Calculated properties

## amorphous InGaZnO4 of low density (4.75 g/cm³), In atom (neighbours O at 2.10, 2.10, 2.10, 2.21 and 2.35 Å; H at 2.28 Å; nearest metal Ga at 2.96 Å; 2.28 Å from the defect) at an O vacancy holding two H (charge +1; as two H on metals; the missing O was bonded to 2 In and 1 Ga; nearest metals Ga at 1.7 Å, In at 2.0 Å, In at 2.4 Å, Ga at 3.3 Å and Zn at 3.9 Å)
LAK on r²SCAN geometries results
remark: a learned potential made the glass; the structure isn't a minimum in HSE06; this form is never the stable one in HSE06
local s spin magnetization inside the PAW sphere: -0.006 electrons
on-site p spin magnetisation within the PAW radius: -0.003 electrons
d-projected spin population within the atomic PAW sphere: 0.003 electrons